Calculated properties

Crystal & Symmetry & Case & Method & Theoretical direct gap Eg,dir [eV] \\
\hline
Al3As2Sb & Imm2 & +1.5% biaxial strain in the (010) plane & M08-HX & 3.847 \\